First-principles data

HISS predicts that the magnesium–silicon complex (Mg_Si–Si_N) in β-Si₃N₄ (on the N site with 3 Si neighbours at a mean 1.73 Å, net spin 1 μB at charge 0 and 0 μB at charge -1, in a metastable form at charge -1) has a mass-weighted displacement ΔQ between the charge states (0/-1) of 1.73 amu^½ Å and a largest displacement of an atom between the charge states (0/-1) of 0.25 Å. r2SCAN meta-GGA predicts that the beryllium–vacancy complex (Be_C–V_C) in C (space group No. 227) (net spin 1 μB at charge +1 and 0 μB at charge 0) (remark: one charge would lose its carrier to a band) has a mass-weighted displacement ΔQ between the charge states (+1/0) of 0.44 amu^½ Å and a largest displacement of an atom between the charge states (+1/0) of 0.06 Å. DD-r2SCAN predicts that the carbon–vacancy complex (C_O–V_O) in monoclinic HfO₂ (space group No. 14) (on the O site with 4 Hf neighbours at a mean 2.20 Å and the O site with 3 Hf neighbours at a mean 2.08 Å, net spin 0 μB at charge 0 and 1 μB at charge -1) has a mass-weighted displacement ΔQ between the charge states (0/-1) of 3.33 amu^½ Å and a largest displacement of an atom between the charge states (0/-1) of 0.16 Å. HISS gives W on Ti's site in rutile TiO2 (space group P42/mnm) (net spin 0 μB at charge +2 and 1 μB at charge +1) (remark: depends on the cell's size) a mass-weighted displacement ΔQ between the charge states (+2/+1) of 2.18 amu^½ Å and a largest displacement of an atom between the charge states (+2/+1) of 0.11 Å. HISS predicts that palladium replacing zirconium in monoclinic ZrO₂ (space group No. 14) (net spin 1 μB at charge -1 and 0 μB at charge -2, in a metastable form at charge -1) has a mass-weighted displacement ΔQ between the charge states (-1/-2) of 4.41 amu^½ Å and a largest displacement of an atom between the charge states (-1/-2) of 0.36 Å. r2SCAN meta-GGA gives silicon replacing aluminum in alpha-Al₂O₃ (space group No. 167) (net spin 0 μB at charge +1 and 1 μB at charge 0) (remark: one charge is never the lowest (negative U)) a mass-weighted displacement ΔQ between the charge states (+1/0) of 2.96 amu^½ Å and a largest displacement of an atom between the charge states (+1/0) of 0.32 Å. HISS gives the zinc–fluorine complex (Zn_Si–Fᵢ) in diamond cubic Si (net spin 2 μB at charge +1 and 1 μB at charge 0) (remark: the spin is unsure) a mass-weighted displacement ΔQ between the charge states (+1/0) of 3.23 amu^½ Å and a largest displacement of an atom between the charge states (+1/0) of 0.50 Å. HISS gives the beryllium–vacancy complex (Be_Al–V_N) in wurtzite AlN (net spin 1 μB at charge +1 and 0 μB at charge 0) a mass-weighted displacement ΔQ between the charge states (+1/0) of 2.41 amu^½ Å and a largest displacement of an atom between the charge states (+1/0) of 0.35 Å. DD-r2SCAN predicts that the fluorine–tin complex (F_O–Sn_Si) in α-quartz SiO₂ (space group No. 154) (net spin 0 μB at charge +1 and 1 μB at charge 0, in a metastable form at charge +1) (remark: it has rearranged away from the named sites) has a mass-weighted displacement ΔQ between the charge states (+1/0) of 9.27 amu^½ Å and a largest displacement of an atom between the charge states (+1/0) of 0.72 Å. HISS gives the germanium–vacancy complex (Ge_Ga–V_Ga) in α-GaN (net spin 3 μB at charge +1 and 2 μB at charge 0) (remark: the spin is unsure) a mass-weighted displacement ΔQ between the charge states (+1/0) of 1.84 amu^½ Å and a largest displacement of an atom between the charge states (+1/0) of 0.14 Å. HISS predicts that the tungsten–vacancy complex (W_In–V_Ga) in InGaZnO₄ (space group No. 10) (with its cations ordered, on the In site with 6 O neighbours at a mean 2.19 Å, net spin 0 μB at charge 0 and 1 μB at charge -1, in a metastable form at charge 0) (remark: the same atoms are lower as another defect) has a mass-weighted displacement ΔQ between the charge states (0/-1) of 3.22 amu^½ Å and a largest displacement of an atom between the charge states (0/-1) of 0.18 Å. r2SCAN meta-GGA predicts that the sulfur–carbon complex (S_C–Cᵢ) in 4H-SiC (on the hexagonal site of C, net spin 1 μB at charge +1 and 0 μB at charge 0, in a metastable form at charge +1) (remark: it has rearranged away from the named sites) has a mass-weighted displacement ΔQ between the charge states (+1/0) of 1.11 amu^½ Å and a largest displacement of an atom between the charge states (+1/0) of 0.11 Å.